First-principles data

1. rhombohedral NaScSeTe (R3m): DFT-r2SCAN (remark: doubtful: two programs disagree under PBEsol) directional harmonic mean hole mass ⟨1/mh*⟩⁻¹ 0.352 m_0
2. tetragonal Rh2Au3 (I4/mmm): r²SCAN+rVV10 net spin moment 0.4 μB per atom
3. orthorhombic Zr2TiCo6Sn3 (Immm): DFT-PBEsol (remark: without LO-TO splitting) highest Γ-point phonon frequency 246 cm-1
4. monoclinic MgTa2O6 (C2/m): DFT-HSE06 (remark: doubtful) electron effective mass m* 1.47 m_0
5. orthorhombic HfZrN (Pmn21): DFT-PBEsol electronic density of states near the Fermi level (within about 0.2 eV) 0.465 states/eV per atom, arithmetic mean of the Voigt and Reuss shear moduli 94.36 GPa, VRH Young's modulus 243.2 GPa, unscreened plasma energy averaged over polarisation directions 3.917 eV, ⟨ρλ⟩ (orientational average) 14.52 10⁻¹⁶ Ω m², ν (Hill average) 0.289
6. trigonal La2Au (P-3m1), cell parameters taken from La2Ir: DFT-PBEsol (remark: without LO-TO splitting) highest Γ-point phonon frequency 109 cm-1
7. InGaSTe (P-3m1): r²SCAN+D3(BJ) cell volume per atom 28 Å³ per atom
8. orthorhombic CuSn4 (Ccce), +2% uniaxial deformation along [010]: HISS (remark: doubtful) strain-induced change in total energy 3.206 meV per atom
9. wolframite-type GaTaO4: B3LYP lowest Γ-point phonon frequency excluding acoustic modes (imaginary reported as negative) 113.9 cm-1
10. trigonal NbWTiC3 (P3m1): PET-MAD-S 1.6 (machine-learned potential) cell volume per atom 13 Å³ per atom
11. Li6Ag2B (Fm-3m): DFT-PBEsol lowest Γ-point phonon frequency excluding acoustic modes (imaginary reported as negative) 37.25 cm-1
12. ScCo3C (Pm-3m): PBEsol+DMFT long-time d-shell moment in the paramagnet (maximum over sites) 0.207 Bohr magnetons, maximum instantaneous local moment of a d shell 1.426 Bohr magnetons, quasiparticle mass enhancement 1.523